Computed values

Formula  Case  Theory  Remark  Areal density of Zr(film)–Ru(electrode) contacts [per nm²]  Minimum distance between Zr in the film and Ru in the electrode [Å]  Mean interfacial bond length between film Zr and electrode Ru [Å]  Areal density of Hf(film)–Ru(electrode) contacts [per nm²]  Minimum distance between Hf in the film and Ru in the electrode [Å]  Mean interfacial bond length between film Hf and electrode Ru [Å]
a shorted capacitor of polar (Pca21) Hf0.5Zr0.5O2 (001) between RuAl(110) electrodes  8 cation planes thick, ordered alloy, CsCl-type RuAl strained to fit the film, abrupt single-domain model, polarization counted from cubic fluorite, with 1/2 O added for each outermost cation at its top interface, polarized away from the top interface, at the interface that the polarization points toward  r2SCAN+rVV10  not checked against measurements; the film reconstructed here  8.8  2.46  3.14  7.6  2.59  3.10